Calculated properties

SbS$_2$ [No. 4] by r2SCAN+rVV10 → bulk modulus B$_0$ 20 GPa
TiV$_3$B$_8$ [No. 191] by r²SCAN → crystal density 5.01 g cm⁻³, E$_{compound}$ − E$_{competing}$ phases 5 meV per atom, cohesion energy 6.54 eV per atom, N(E$_F$) 0.36 per eV per atom
ZnInGaS$_4$ [No. 11], gap: G0W0, wavelength: 589, thickness: 500 by r2SCAN+rVV10 → computed Kane energy E$_P$ of the lowest direct interband transition 2.92 eV
Mn$_3$Be [No. 139] by r²SCAN → crystal density 6.01 g cm⁻³, E$_{compound}$ − E$_{competing}$ phases 99 meV per atom, cohesion energy 3.36 eV per atom, N(E$_F$) 0.71 per eV per atom
monoclinic GaAlO$_3$ [No. 12] by r²SCAN → mean atomic volume 10 Å^3/atom
La3ScO6 [Pm], no spin by r2SCAN+U → formation energy per atom -3.8 eV per atom
Nd$_2$TiVO$_6$ [No. 14] by r²SCAN → mean atomic volume 12 Å^3/atom
zinc-blende MnSe by r²SCAN → largest atomic magnetic moment 4.25 μB, magnetization 0.00 T, energy by which FM order is favored over the best competing order -137 meV per magnetic atom
SiSe$_2$ [No. 122] by r²SCAN → bulk modulus B$_0$ 25 GPa
CoZn [No. 11] by r²SCAN → energy by which FM order is favored over the best competing order -38 meV per magnetic atom
HfSn$_3$O$_5$ [No. 107] by r2SCAN+rVV10 → formation energy per atom -2.1 eV per atom
YFeOs [No. 91] by r²SCAN → computed band gap E$_g$ 0.0 eV
LiLa$_2$FeO$_6$ [No. 148] by r2SCAN+U → largest atomic magnetic moment 2.65 μB, magnetization 0.00 T, energy by which FM order is favored over the best competing order -9 meV per magnetic atom
ZnCr$_5$N$_4$ [No. 63] by r²SCAN → bulk modulus B$_0$ 189 GPa
MoTcP$_2$ [No. 187] by r²SCAN → mean atomic volume 14 Å^3/atom
Ti$_2$V$_4$Mo$_3$C$_9$ [No. 187] by r²SCAN → crystal density 6.59 g cm⁻³, E$_{compound}$ − E$_{competing}$ phases 79 meV per atom, cohesion energy 6.80 eV per atom, N(E$_F$) 0.25 per eV per atom